We ran rev-vdW-DF2 on WMoSTe3 (Pmc21, no. 26) (+3% biaxial strain in the (001) plane) and found that its lattice constant a is 3.540 Å, its lattice constant b is 6.121 Å, its lattice constant c is 13.76 Å, its density is 7.739 g/cm³, its mean distance to the nearest neighbour is 2.595 Å and its shortest distance from Te to its first shell of neighbours is 2.730 Å.
When CoNi2Cu (C2/m, no. 12) (+1% biaxial strain in the (001) plane) is calculated with DFT (PBEsol), the lattice constant a is 8.235 Å, the lattice constant b is 2.475 Å, the lattice constant c is 4.270 Å, the density is 9.302 g/cm³, the mean distance to the nearest neighbour is 2.452 Å and the shortest distance from Ni to its first shell of neighbours is 2.441 Å.
When Cu2PF (R-3m, no. 166) (at 6 GPa) is calculated with DFT (PBEsol), the lattice constant a is 2.922 Å, the lattice constant c is 18.68 Å, the density is 6.388 g/cm³, the mean distance to the nearest neighbour is 2.294 Å, the shortest distance from P to its first shell of neighbours is 2.299 Å and the longest distance from P to its first shell of neighbours is 2.299 Å.
When La2PbHfO6 (R-3, no. 148) (at 4 GPa) is calculated with DFT (PBE), the lattice constant a is 6.151 Å, the lattice constant c is 14.53 Å, the density is 7.951 g/cm³, the mean distance to the nearest neighbour is 2.176 Å, the shortest distance from Pb to its first shell of neighbours is 2.513 Å and the longest distance from Pb to its first shell of neighbours is 2.513 Å.
We ran DFT (PBE) on SnWO5 (Pm, no. 6) (-3.6% uniaxial strain along [001]) and found that its lattice constant a is 3.852 Å, its lattice constant b is 3.798 Å, its lattice constant c is 6.590 Å, its density is 6.623 g/cm³, its mean distance to the nearest neighbour is 1.906 Å and its shortest distance from W to its first shell of neighbours is 1.812 Å.
When HfNbS4 (I-4m2) (at 5 GPa) is calculated with DFT (PBEsol), the lattice constant a is 4.861 Å, the lattice constant c is 9.509 Å, the density is 5.907 g/cm³, the mean distance to the nearest neighbour is 2.433 Å and the mean distance from the Nb site to its 6 nearest neighbours is 2.444 Å.
We ran DFT (PBE) on WOsFeB2 (Pnnm, no. 58) and found that its lattice constant a is 7.431 Å, its lattice constant b is 9.511 Å and its lattice constant c is 2.939 Å.
We ran DFT (PBEsol) on TaSi2CGe2 (P3m1, no. 156) (remark: doubtful: the cell's symmetry or starting geometry may have kept it from a lower structure) and found that its lattice constant a is 3.080 Å, its lattice constant c is 11.23 Å, its density is 7.096 g/cm³, its mean distance to the nearest neighbour is 2.187 Å, its shortest distance from Ge to its first shell of neighbours is 2.396 Å and its longest distance from Ge to its first shell of neighbours is 2.684 Å.
When PtNiGeSi (Pm) is calculated with DFT (PBEsol), the lattice constant a is 5.452 Å, the lattice constant b is 3.484 Å, the lattice constant c is 5.876 Å, the density is 10.55 g/cm³, the mean distance to the nearest neighbour is 2.354 Å and the β of the conventional cell is 90.46 °.
We ran DFT (PBEsol) on SnSi4 (R3m, no. 160) (-2.4% biaxial strain in the (0001) plane) and found that its lattice constant a is 3.896 Å, its lattice constant c is 49.81 Å, its density is 3.516 g/cm³, its mean distance to the nearest neighbour is 2.378 Å, its shortest distance from Sn to its first shell of neighbours is 2.494 Å and its longest distance from Sn to its first shell of neighbours is 2.584 Å.
We ran DFT (PBEsol) on Si3GeSn2 (Imm2, no. 44) (+1.5% biaxial strain in the (001) plane) and found that its lattice constant a is 4.181 Å, its lattice constant b is 4.196 Å, its lattice constant c is 17.30 Å, its density is 4.314 g/cm³, its mean distance to the nearest neighbour is 2.512 Å and its shortest distance from Ge to its first shell of neighbours is 2.464 Å.
We ran DFT (PBEsol) on MgPtAgGa (F-43m, no. 216) and found that its lattice constant a is 6.333 Å, its density is 10.38 g/cm³, its mean distance to the nearest neighbour is 2.742 Å, its shortest distance from Pt to its first shell of neighbours is 2.742 Å and its longest distance from Pt to its first shell of neighbours is 2.742 Å.
We ran DFT (PBE) on Sn3SiO8 (Cmmm, no. 65) (+1% biaxial strain in the (100) plane) and found that its lattice constant a is 6.568 Å, its lattice constant b is 6.680 Å, its lattice constant c is 6.276 Å, its density is 6.178 g/cm³, its mean distance to the nearest neighbour is 1.935 Å and its shortest distance from O to its first shell of neighbours is 1.858 Å.
We ran DFT (PBEsol) on Co3Ge2Se2 (R-3m, no. 166) and found that its lattice constant a is 5.142 Å, its lattice constant c is 13.07 Å, its density is 7.987 g/cm³, its mean distance to the nearest neighbour is 2.345 Å, its shortest distance from Co to its first shell of neighbours is 2.241 Å and its longest distance from Co to its first shell of neighbours is 2.241 Å.
When Cu2PdSn (P21/m, no. 11) (-1% biaxial strain in the (001) plane) is calculated with r2SCAN meta-GGA, the lattice constant a is 4.751 Å, the lattice constant b is 4.406 Å, the lattice constant c is 5.605 Å, the density is 9.973 g/cm³, the mean distance to the nearest neighbour is 2.615 Å and the shortest distance from Pd to its first shell of neighbours is 2.700 Å.
When Sr2SnZrO6 (Amm2, no. 38) (at 2 GPa) is calculated with DFT (PBE), the lattice constant a is 8.207 Å, the lattice constant b is 5.851 Å, the lattice constant c is 5.851 Å, the density is 5.688 g/cm³, the mean distance to the nearest neighbour is 2.216 Å and the shortest distance from Sr to its first shell of neighbours is 2.875 Å.